Computed values

RPBE//rev-vdW-DF2 gives SiH$_2$Cl$_2$* → SiH$_2$Cl* + Cl*, Co/Si-terminated CoSi(100), 2.6 acac nm⁻² precoverage (1.56 nm² cell, acac: acetylacetonate) (remark: the barrier may be too low, as DFT didn't follow the whole path) a reverse activation barrier from the separately adsorbed products of 1.52 eV and an E$_{TS}$ relative to the gas-phase reactant of 1.69 eV.

RPBE//rev-vdW-DF2 predicts that the surface reaction CH$_3$OH_ads → CH$_2$OH_ads + H_ads on Mo(110) with 8.9 × 10¹⁴ cm⁻² of preadsorbed Cl (slab cell with a surface area of 1.12 nm²) (remark: the layer rearranges into a higher form than its reference, and a lower one may exist) has a reverse activation barrier from the separately adsorbed products of 0.26 eV and an E$_{TS}$ relative to the gas-phase reactant of 2.44 eV.

rev-vdW-DF2 gives the reaction IrF* → Ir* + F* on Si-terminated IrSi(011) (axes b < a < c) precovered with 5.1 F per nm² (slab cell with a surface area of 1.57 nm²) (remark: this method missed its lab check on clean surfaces' barriers; the surface itself rearranges; the layer rearranges into a higher form than its reference, and a lower one may exist; an adsorbed state may be short-lived) a reverse activation barrier from the separately adsorbed products of 0.34 eV.

RPBE//rev-vdW-DF2 predicts that the reaction CH3* → CH2* + H* on Si-terminated Mo3Si(110) precovered with 7.4 CH3 per nm² (1.35 nm² cell) (remark: the layer rearranges into a lower form than its reference; the layer has a lower arrangement that the search missed; the barrier may be too high, as the path starts above the reactants' lowest state) has a reverse activation barrier from the separately adsorbed products of 0.73 eV.

RPBE//rev-vdW-DF2 predicts that the reaction SiF4* → SiF3* + F* on Ru/Si-terminated CsCl-type RuSi(110) precovered with 14.4 Si per nm² (0.97 nm² cell) (remark: the surface itself rearranges) has a reverse activation barrier from the separately adsorbed products of 1.58 eV.

rev-vdW-DF2 predicts that the dissociation of adsorbed N$_2$H$_4$ into adsorbed NH$_2$NH and H on C$_2$H$_5$-precovered Ru(10$\bar{1}$5) (5.9 C$_2$H$_5$ per nm²) (slab cell with a surface area of 1.35 nm²) (remark: this method missed its lab check on clean surfaces' barriers; the layer rearranges into a lower form than its reference; the layer rearranges into a higher form than its reference, and a lower one may exist; the layer has a lower arrangement that the search missed; the barrier may be too high, as the path starts above the reactants' lowest state; the search may have missed a lower arrangement of the layer) has a reverse activation barrier from the separately adsorbed products of 1.42 eV.

r2SCAN+rVV10//rev-vdW-DF2 predicts that the dissociation of adsorbed WOF$_4$ into adsorbed WOF$_3$ and F on O-covered, Si-terminated tetragonal WSi$_2$(112) (12.1 O nm⁻²) (slab cell with a surface area of 1.24 nm²) (remark: the same calculation in rev-vdW-DF2 missed its lab check on clean surfaces' barriers; the surface itself rearranges; the layer rearranges into a higher form than its reference, and a lower one may exist; the barrier may be too high, as the path starts above the reactants' lowest state; may include a further rebuilding of the surface; DFT didn't follow the whole path; an earlier saddle may be higher) has a reverse activation barrier from the separately adsorbed products of 1.55 eV.

r2SCAN+rVV10//rev-vdW-DF2 predicts that the SiH$_4$* → SiH$_3$* + H* step on rhodium(111) carrying 2.5 preadsorbed N,N'-dimethylacetamidinate (Me-amd) ligands per nm² (1.57 nm² cell, Me-amd: N,N'-dimethylacetamidinate) (remark: the same calculation in rev-vdW-DF2 missed its lab check on clean surfaces' barriers; a bond is so stretched that an adsorbate may be little more than its pieces; the path may rise further; only an estimate, as no saddle converged; the slab's lower magnetic state isn't used) has a reverse activation barrier from the separately adsorbed products of 3.22 eV.